Cd₂HgSSe₂ (P3m1, No. 156) was studied in Stillinger-Weber (force field), where its lowest optical phonon at the zone centre (negative if imaginary) equals 51.82 cm⁻¹. Within PET-OMat-S+D3(BJ) (machine-learned potential), As2S3 (Pnma) is found to have a lowest optical phonon at the zone centre (negative if imaginary) of 15.44 cm⁻¹. Within MACE-MPA-0 (machine-learned potential), InScY₄Sb₆ (Cm, No. 8) is found to have a lowest optical phonon at the zone centre (negative if imaginary) of 28.08 cm⁻¹. Sc2ZrN3 (Immm) was studied in r²SCAN, where its lowest optical phonon at the zone centre (negative if imaginary) equals 211.0 cm⁻¹. Within PET-OMat-S (machine-learned potential), CdTlAsSe (R3m, No. 160) is found to have a lowest optical phonon at the zone centre (negative if imaginary) of 29.32 cm⁻¹. Rb₂CdF₄ (I4/mmm, No. 139) ((001) biaxial strain, ε = +1.6%) was studied in GGA-PBEsol, where its lowest optical phonon at the zone centre (negative if imaginary) equals 32.61 cm⁻¹, its mean electronic relative permittivity equals 2.277, its long-wavelength refractive index (mean over directions) equals 1.509 and its birefringence (extraordinary less ordinary index) equals -0.003. Within GGA-PBEsol, D022 TaAl₃ ((001) biaxial strain, ε = +1%) is found to have a lowest optical phonon at the zone centre (negative if imaginary) of 161.1 cm⁻¹. Within MACE-MPA-0 (machine-learned potential), Mg₄PdAg (P4/mmm, No. 123) (remark: doubtful: it relaxed to a cell whose proportions differ from the given one's by over 8%) is found to have a lowest optical phonon at the zone centre (negative if imaginary) of 66.88 cm⁻¹. Within GGA-PBEsol, moganite (SiO₂) ((100) biaxial strain, ε = -1.5%) is found to have a lowest optical phonon at the zone centre (negative if imaginary) of 61.68 cm⁻¹, a mean electronic relative permittivity of 2.510 and a long-wavelength refractive index (mean over directions) of 1.584. Measurements on unstrained SiO2 (amorphous) find a refractive index of 1.46 (infrared). Measurements on unstrained SiO2 (α-quartz, P3121) find an electronic permittivity of 2.4. ScPd₂Al₃ (P6/mmm, No. 191) was studied in PET-OMat-S (machine-learned potential), where its lowest optical phonon at the zone centre (negative if imaginary) equals -70.56 cm⁻¹. Hf₆NiGe₂ (P-62m, No. 189) was studied in GGA-PBEsol, where its lowest optical phonon at the zone centre (negative if imaginary) equals 98.75 cm⁻¹. Within GGA-PBEsol, Ga₇PAs₆ (I-4m2, No. 119) (in the Ga₇PSb₆ lattice) is found to have a lowest optical phonon at the zone centre (negative if imaginary) of 41.84 cm⁻¹. Within SevenNet-0 (machine-learned potential), NiCuSn₄ (P4/mmm, No. 123) is found to have a lowest optical phonon at the zone centre (negative if imaginary) of 34.63 cm⁻¹. Within PET-OMat-S (machine-learned potential), Hf2Ru3Ni (R-3m) is found to have a lowest optical phonon at the zone centre (negative if imaginary) of 26.03 cm⁻¹. Na4Be4AsP3 (I4mm) (at 3 GPa) was studied in GGA-PBEsol, where its lowest optical phonon at the zone centre (negative if imaginary) equals 139.2 cm⁻¹, its mean electronic relative permittivity equals 7.691 and its long-wavelength refractive index (mean over directions) equals 2.773. Within LDA, LiYPdPb (F-43m) is found to have a lowest optical phonon at the zone centre (negative if imaginary) of 120.9 cm⁻¹. TiRhAg2 (I4/mmm) (at 4.5 GPa) was studied in r²SCAN (remark: doubtful), where its lowest optical phonon at the zone centre (negative if imaginary) equals 74.60 cm⁻¹. Within GGA-PBEsol, Eu4Sb2O (I4/mmm) is found to have a lowest optical phonon at the zone centre (negative if imaginary) of 57.07 cm⁻¹. ScTaO₄ (C2/c, No. 15) ((001) biaxial strain, ε = -2.4%) was studied in HSE, where its lowest optical phonon at the zone centre (negative if imaginary) equals 127.1 cm⁻¹. Within PET-OMat-S (machine-learned potential), CaAu₃Si (I4mm, No. 107) is found to have a lowest optical phonon at the zone centre (negative if imaginary) of 42.97 cm⁻¹. Within GGA-PBEsol, Mg₃Ir₂RhIn₃ (P-62m, No. 189) is found to have a lowest optical phonon at the zone centre (negative if imaginary) of 68.94 cm⁻¹. Within HSE, Li₂GaAlSe₂S₂ (C2, No. 5) (in the Li₂InAlSe₂S₂ lattice) is found to have a lowest optical phonon at the zone centre (negative if imaginary) of 102.2 cm⁻¹. Ca2N2S (C2/c) (+1.6% uniaxial strain along [010]) was studied in GGA-PBEsol, where its lowest optical phonon at the zone centre (negative if imaginary) equals 92.14 cm⁻¹. Within B3LYP, ZnTlAlSe3Te (P1) is found to have a lowest optical phonon at the zone centre (negative if imaginary) of 58.79 cm⁻¹.